According to r²SCAN+rVV10, H2 adsorbed on amorphous HfO2 with 6.7 OH per nm², carrying the product of Mo(cht)(CO)3 → Mo(cht)(CO)2* + CO (1.19 nm² cell) (remark: not checked against measurements; one patch of a glass that a learned potential made; the precursor's own reaction is doubtful; the reference surface relaxed to a lower form) has a molecular adsorption energy (negative if bound) of -0.11 eV.
According to transition-state theory on r²SCAN+rVV10, bis(acetylacetonato)dioxomolybdenum adsorbed on a full inhibitor layer of bis(dimethylamino)dimethylsilane (bound by SiMe2(NMe2)2 → SiC4H12N* + C2H6N*; 1.3 per nm²), less one molecule per cell, on bare W(110) slab (surface cell area 1.48 nm²) (remark: not checked against measurements; with estimated vibrations) has a Arrhenius activation energy of molecular desorption (250 °C) of 6.27 eV, a log10 of the prefactor of molecular desorption in s⁻¹ (250 °C) of 22.9, a log10 of the rate constant of molecular desorption in s⁻¹ (150 °C) of -51.9, a log10 of the rate constant of molecular desorption in s⁻¹ (250 °C) of -37.5 and a log10 of the rate constant of molecular desorption in s⁻¹ (350 °C) of -27.9.
According to transition-state theory on r²SCAN+rVV10, the reaction Si(OH)(OtBu)3 → C12H27O4Si* + H* (by O-H scission, and then H2O leaves to the gas; Si(OH)(OtBu)3 = tris(tert-butoxy)(hydroxy)silane) at a full inhibitor layer of (dimethylamino)trimethylsilane (bound by SiMe3(NMe2) + H* → SiC3H9* + C2H7N; 2.8 per nm²) on amorphous SiO2 with 4.1 OH per nm² (1.45 nm² cell, gas at 10 Pa) (remark: not checked against measurements; a higher saddle may lie on the way; an unconfirmed saddle; one patch of a glass that a learned potential made; the slab has a lower form; with estimated vibrations) has a log10 of the prefactor of the reaction from the adsorbed state in s⁻¹ (250 °C) of 12.5 and a log10 of the rate constant of the reaction from the adsorbed state in s⁻¹ (250 °C) of -14.1.
According to transition-state theory on rev-vdW-DF2//r²SCAN+rVV10, the reaction Ru(EtCp)(NC4H4) → C11H12NRu* + H* (by C-H scission, on the surface's metal atoms; Ru(EtCp)(NC4H4) = (ethylcyclopentadienyl)(pyrrolyl)ruthenium) at a full inhibitor layer of acetic acid (bound by AcOH → C2H3O2* + ½ H2; 5.6 per nm²), less one molecule per cell, on bare TiN(100) (1.78 nm² cell, gas at 10 Pa) (remark: not checked against measurements; from a constrained structure, not a true saddle; with estimated vibrations) has a log10 of the reaction probability per collision (250 °C) of -10.8.
At the rev-vdW-DF2//r²SCAN+rVV10 level, the reaction HfCl4 → HfCl3* + Cl* at a full inhibitor layer of aniline (bound by aniline → C6H6N* + ½ H2; 3.3 per nm²), less one molecule per cell, on bare Ru(10-10) slab (surface cell area 0.92 nm²) (remark: not checked against measurements; its electronic state is in doubt; r2SCAN+rVV10's magnetism here may be an artefact) shows a transition-state energy (relative to the separated reactants) of -1.02 eV, an activation barrier (from the adsorbed state) of 0.41 eV, a shift of the transition-state energy by the inhibitor (inhibited less uninhibited surface, each at its best site) of 2.68 eV and a reaction energy (from the separated reactants to the adsorbed products) of -1.82 eV.
According to transition-state theory on optB88-vdW//r²SCAN+rVV10, the reaction [C6H6N]* + SiH3(NSi2H6) → NSi2H6* + [C6H6N]SiH3 at a full inhibitor layer of aniline (bound by aniline → C6H6N* + ½ H2; 5.4 per nm²), less one molecule per cell, on bare Cu(111) (1.48 nm² cell, gas at 10 Pa) (remark: not checked against measurements; a higher saddle may lie on the way; from a constrained structure, not a true saddle; other bonds change too; the by-product is still bonded; the top may be a constrained point on the way into the layer; with estimated vibrations) has a log10 of the net rate per site in s⁻¹, ignoring competing reactions (150 °C) of -27.2, a log10 of the net rate per site in s⁻¹, ignoring competing reactions (250 °C) of -22.0 and a log10 of the net rate per site in s⁻¹, ignoring competing reactions (350 °C) of -18.4.